First-principles data

compound	symmetry	case	functional	average DOS within approximately ±0.4 eV of the Fermi level [states/eV per atom]
lanthanum platinum selenide (La₆PtSe₅)	C2/m	substitutional Zr on the La site (Zr_La) (site 1 of 2), 1 in 18	hybrid DFT (HSE06)	0.440